S at the Σ19 (331)[1-10] symmetric tilt grain boundary in fcc Cu, substituting for Cu 1.1 Å from the boundary plane, one solute atom per 1.11 nm²
functional: r²SCAN
remark: this method missed its lab check
E_seg vs. substitutional solute in bulk Cu (E_seg < 0: segregation favored): -0.46 eV